Computed values

A self-trapped hole in Zr3GeO8 in I-42m was studied in r2SCAN, where its self-trapping energy equals 0.42 eV, its level position above the VBM equals 1.36 eV, its lattice distortion energy equals 0.94 eV and its hopping barrier equals 0.19 eV.